DFT results

Formula	Case	Functional	Remark	Energy change on moving the solute from a substitutional site in bulk Cu to the segregation site [eV]
In solute atom at the Σ3 (112) symmetric tilt grain boundary about [1-10] in fcc Cu	replacing copper 1.1 Å from the grain-boundary plane, one solute atom for every 0.63 nm²	r2SCAN	this method missed its lab check	-0.04